Computed values

* near-interfacial In-site Al in a heterostructure of amorphous Al2O3 on bixbyite-phase In2O3(001), 1.1 Å from interface 1, on the bixbyite In2O3 side: TASK (remark: one site in one model; shallow levels aren't counted) ground-state defect charge q for ε_F at the valence-band maximum of In2O3 (bixbyite) 1 e, net charge of the most stable defect state when E_F coincides with E_C of bixbyite In2O3 0.00 e